DFT results

We ran PBEsol on RuCo4Ni3 (P4/mmm, #123) and found that its volume is 10.7 Å³ per atom.

When ordered Zn0.2Cd0.8S0.4Te0.6 (Cm, #8) is calculated with PBEsol, the volume is 29.0 Å³ per atom.

We ran PBEsol on Ni3Pt3Fe (Cm, #8) and found that its volume is 12.9 Å³ per atom.

We ran LDA on Ti2Cd2Tl3CsO8 (P-4, #81) (remark: doubtful: it relaxed to a cell whose proportions differ from the given one's by over 8%) and found that its volume is 17.5 Å³ per atom.

When Rb2GeClIBr2 (Immm, #71) is calculated with HSE06, the volume is 38.7 Å³ per atom.

When InAu2Mg3 (P4/mmm, #123) is calculated with LDA, the volume is 18.4 Å³ per atom.

We ran HSE06 on ordered Mg0.5Zn0.5Te0.375Se0.625 (P1, #1) and found that its volume is 27.0 Å³ per atom.

We ran PBEsol on Ni2RuVSi5 (Imm2, #44) and found that its volume is 13.7 Å³ per atom.

When Ta2LuLaN4O2 (Fmm2, #42) is calculated with MACE-MPA-0 (machine-learned potential), the volume is 12.8 Å³ per atom.

When IrCo3Sb4P4 (P1, #1) is calculated with r2SCAN, the volume is 16.9 Å³ per atom.

We ran rev-vdW-DF2 on WPtVMoSe8 (P2, #3) and found that its volume is 21.1 Å³ per atom.

We ran r2SCAN on NiFeCu2Zr8 (P422, #89) and found that its volume is 18.7 Å³ per atom.

We ran PBEsol on Sr2Cu6As5 (I4/mmm) and found that its volume is 17.4 Å³ per atom.

When PtCaBa (P4/nmm, #129) is calculated with PET-OMat-S (machine-learned potential), the volume is 31.9 Å³ per atom.

We ran PBEsol on IrPt2Al4 (C2/m) and found that its volume is 15.1 Å³ per atom.

We ran PET-OMAD-S (machine-learned potential) on NbTiSi4 (F222, #22) and found that its volume is 14.1 Å³ per atom.